We ran HSE on a neutral O interstitial defect (Oᵢ) in trigonal Sc₃In₃Al₂N₈ in No. 156 (32-atom simulation cell) and found that its calculated largest spacing between adjacent energy levels near the Fermi level is 2.622 eV and its calculated ε(lowest unoccupied) − ε(highest occupied) is 2.622 eV.
We ran HSEsol on neutral Se on the S site (Se_S) (site 2 of 2) in trigonal W₂SSe₃ in No. 156 (48-atom simulation cell) and found that its calculated largest spacing between adjacent energy levels near the Fermi level is 1.162 eV and its calculated ε(lowest unoccupied) − ε(highest occupied) is 1.162 eV.
When Gd2Ti2O7 in Fd-3m is calculated with DD-RSH-CAM, the calculated largest spacing between adjacent energy levels near the Fermi level is 5.524 eV, the calculated ε(lowest unoccupied) − ε(highest occupied) is 5.524 eV and the largest on-site spin moment is 6.897 μ_B. As measured, it has a band gap of 3.5 eV (cubic pyrochlore) and an ordered moment of 1.9 μB (pyrochlore, for Gd, 0.25 K, less ordered Gd sublattice (1/4 of sites), 4-k model, neutron diffraction).
When neutral Se on the S site (Se_S) (site 1 of 2) in trigonal Zn₆S₅Se in No. 157 (36-atom simulation cell) is calculated with HSE, the calculated largest spacing between adjacent energy levels near the Fermi level is 3.177 eV and the calculated ε(lowest unoccupied) − ε(highest occupied) is 3.177 eV.
We ran r²SCAN on a La substitutional on Zr (La_Zr) (8-fold site) in tetragonal Zr₃GeO₈ in No. 121 (1 in every 12 substituted) and found that its calculated largest spacing between adjacent energy levels near the Fermi level is 4.579 eV and its calculated ε(lowest unoccupied) − ε(highest occupied) is 0.000 eV.
We ran LDA on monoclinic Pb₄SSeTe₂ in No. 10 and found that its calculated largest spacing between adjacent energy levels near the Fermi level is 0.550 eV and its calculated ε(lowest unoccupied) − ε(highest occupied) is 0.550 eV.
When a neutral O vacancy (V_O) in tetragonal Cs₅AgO₂Te in No. 123 (36-atom simulation cell) is calculated with DD-PBE0 (remark: doubtful), the calculated largest spacing between adjacent energy levels near the Fermi level is 1.902 eV.
When Hf substituting for Mo in 2H-MoSe2 in P63/mmc (1 in 8) is calculated with GGA-PBEsol, the calculated largest spacing between adjacent energy levels near the Fermi level is 0.518 eV and the calculated ε(lowest unoccupied) − ε(highest occupied) is 0.000 eV. Experiment gives undoped MoSe2 (2H, P63/mmc) a band gap of 1.09 eV (bulk).
When an In substitutional on Ga (In_Ga) (site 3 of 7) in trigonal Ga₇AlTe₂Se₆ in No. 156 (1 in every 28 substituted) is calculated with r²SCAN+D3(BJ), the calculated largest spacing between adjacent energy levels near the Fermi level is 1.109 eV and the calculated ε(lowest unoccupied) − ε(highest occupied) is 1.109 eV.
We ran HSE on a neutral Te vacancy (site 7 of 7) in Mo4STe7 in P1 (24-atom cell) and found that its calculated largest spacing between adjacent energy levels near the Fermi level is 0.564 eV and its calculated ε(lowest unoccupied) − ε(highest occupied) is 0.564 eV.
When neutral Cd on the Mg site (Cd_Mg) (site 2 of 2) in trigonal MgCd₂ZnO₄ in No. 156 (48-atom simulation cell) is calculated with Hartree-Fock, the calculated largest spacing between adjacent energy levels near the Fermi level is 8.685 eV and the calculated ε(lowest unoccupied) − ε(highest occupied) is 8.685 eV.
When monoclinic Mg₂MnSe₃ in No. 8 is calculated with DD-r²SCANH (remark: not the ground state), the calculated largest spacing between adjacent energy levels near the Fermi level is 3.407 eV, the calculated ε(lowest unoccupied) − ε(highest occupied) is 3.407 eV and the largest on-site spin moment is 4.520 μ_B.